compound  space group  case  functional  remark  result
an extra Mg atom in amorphous silicon oxycarbide with 9% C and no H  -  charge 0, mean over cells' lowest sites  r2SCAN  the glass is a bond-switching model  net atomic charge of Mg from Bader analysis 1.74 e; net spin magnetization 0.0 μ_B
niobium disilicide  P6_222  vacancy-mediated magnesium diffusion, Si-site substitutional–vacancy pair, vacancy also on the Si site  r2SCAN  -  QTAIM charge of Mg in the ground-state configuration 1.56 e; local magnetic moment on Mg in the most stable configuration 0 μ_B; ΔV_rel (ground state) 5.0 Å³; closest Mg-Si contact in the lowest-energy structure 2.56 Å; closest Mg-Nb contact in the lowest-energy structure 2.77 Å
Ti2CN  I4_1/amd  vacancy-mediated magnesium diffusion, ordered compound, not a random alloy, X_Ti–V_Ti pair (X = migrating atom)  r2SCAN  -  Bader charge on Mg at the saddle point 1.69 e; μ(Mg) at the transition state 0 μ_B; relaxation volume at the saddle point 5.8 Å³; closest Mg-N contact in the saddle-point configuration 2.07 Å; closest Mg-C contact in the saddle-point configuration 2.11 Å; closest Mg-Ti contact in the saddle-point configuration 2.48 Å